H/4H-SiC(0001) at a coverage of one H on every surface Si site, etch step (*C)3Si• + CF3I(g) → (*C)3SiI + CF3(g) (the dangling bond taking I from CF3I), in-plane cell area of 0.98 nm²; r2SCAN+rVV10 (remark: on the hexagonally stacked one of this polytype's two terraces); new Si-I bond length in the product: 2.49 Å